Crystal	Case	Method	Remark	Zero-point-corrected log10 of the reverse reaction rate in s⁻¹ at 125 °C	Zero-point-corrected log10 of the reverse reaction rate in s⁻¹ at 400 °C
an O vacancy near the interface of amorphous Al2O3 on amorphous In3GaZn2O8	1.3 Å into the amorphous Al2O3 from interface 1, total charge +2, reaction: H in the O vacancy + H on a nearby anion → the vacancy + H2	r2SCAN + transition-state theory with a kT/h prefactor	one path at one site in one model; an end point may not be fully relaxed; may include a change elsewhere in the stack; not checked against measurements	8.3	10.4
near-interface oxygen vacancy in a-SiO₂/a-InGaZnO₄, structural model 2	1.2 Å into the amorphous InGaZnO4 from interface 1, total charge +2, reaction: H in the O vacancy + H on a nearby anion → the vacancy + H2	HISS + transition-state theory with a kT/h prefactor	one path at one site in one model; not checked against measurements	10.9	11.9
Si dangling bond backed by two Si and one O near the SiO₂/Si₀.₇₅Ge₀.₂₅(001) interface, with the Si₀.₇₅Ge₀.₂₅ strained to Si	0.7 Å into the Si0.75Ge0.25 from interface 2, total charge 0, reaction: Si-H + H′2 → Si-H′ + HH′	r2SCAN + transition-state theory with a kT/h prefactor	one path at one site in one model; the products have a lower arrangement; the same calculation in HSE06 missed its lab check	-3.4	3.5
As• defect bonded to one each of Al, Ga and In near the Al₂O₃/In₀.₅Ga₀.₅As(001) (As-terminated) interface	1.0 Å into the In0.5Ga0.5As from interface 2, the lower As-terminated (001) face of In0.5Ga0.5As against Al2O3, total charge +1, reaction: As-H + H on an anion → bare As + H2	HSE06 + transition-state theory with a kT/h prefactor	one path at one site in one model; the bonds that change differ from those named; an end point may not be fully relaxed; more than one step, with one saddle converged; a lower spin state wasn't relaxed; not checked against measurements	3.6	7.6